First-principles data

At the r²SCAN level, monoclinic Cu6 Mn5 O4 Ti13 (C2/m) shows a maximum local magnetic moment of 3.53 Bohr magnetons, a μ_0M_s of 0.24 T, a magnitude of the spin polarization at the Fermi level of 12 % and an energy gain of the FM state over the most stable alternative spin configuration of 29 meV per magnetic atom.
At the r²SCAN level, monoclinic Ba1 O7 W2 (P21/c) shows a ρ_calc of 7.56 g/cc, an energy relative to competing phases of 15 meV per atom and an atomisation energy per atom of 6.42 eV/atom.
According to HSE06 with spin-orbit coupling, monoclinic Be1 Ge2 Sb2 (C2/m) has a HSE06 band gap including spin–orbit coupling of 0.10 eV and a signed inversion gap at the HSE06 level (positive if normal, negative if inverted) of 0.24 eV.
According to r²SCAN, Nb3Mn2Ge (I41/amd) has an E_form of -0.13 eV/atom.
According to r²SCAN, monoclinic Fe4 Li1 N4 (P21/m) has a maximum local magnetic moment of 3.02 Bohr magnetons, a μ_0M_s of 0.00 T and a magnitude of the spin polarization at the Fermi level of 0.00 %.
According to r²SCAN, monoclinic B2 In3 Ti4 (C2/m) has an E_form of -0.52 eV/atom.
At the r2SCAN+U level, cubic Ba1 Cu2 F12 Ni2 (Pn-3) shows a magnetic moment per atom of 0.00 Bohr magnetons per atom.
According to r²SCAN, trigonal C1 Zr9 (P-3m1) has a maximum local magnetic moment of 0.10 Bohr magnetons, a μ_0M_s of 0.00 T, a magnitude of the spin polarization at the Fermi level of 0.00 % and an energy gain of the FM state over the most stable alternative spin configuration of -27 meV per magnetic atom.
According to r2SCAN+rVV10, BaHg3Sc2Os2O12 (Pn-3) has a ρ_calc of 9.40 g/cc, an energy relative to competing phases of 31 meV per atom and an atomisation energy per atom of 5.09 eV/atom.
According to r2SCAN+rVV10, rhombohedral Sb1 Sn2 (R-3m) has a cell volume per atom of 33.7 Å³/atom.
At the r²SCAN level, a (101)-oriented surface of orthorhombic VO (vanadium monoxide) (Pmmn) shows an E_vac − E_VBM of 1.98 eV.
According to r²SCAN, a (111)-oriented surface of cubic B6 Mn22 Pd1 (Fm-3m) has a γ_surf of 2.01 J/m2.
According to r²SCAN, V3Sn (Cmcm) has a ρ_calc of 7.28 g/cc, an atomisation energy per atom of 4.43 eV/atom and a total density of states (TDOS) at EF of 0.769 per eV per atom.
At the r2SCAN+rVV10 level, monoclinic Se5 Si1 V2 (C2/m) (remark: the magnetic order is undecided) shows a magnetic moment per atom of 0.00 Bohr magnetons per atom.
According to r²SCAN, trigonal TaO2F (tantalum dioxyfluoride) (P3121) has a shear elastic modulus of 76 GPa and an E of 190 GPa.
At the TASK level, trigonal Ag6 K1 La1 O12 Sb1 Sc3 (P312) shows a calculated Eg^dir − Eg (TASK) of 0.00 eV.